First-principles data

revTPSS predicts that chalcopyrite CuAlS2 (space group I-42d) has an isotropic shear modulus of 32.7 GPa, an isotropic Young's modulus of 86.9 GPa, an isotropic Poisson's ratio of 0.330, an elastic constant C11 of 111 GPa, an elastic constant C12 of 69.4 GPa and an elastic constant C13 of 72.9 GPa.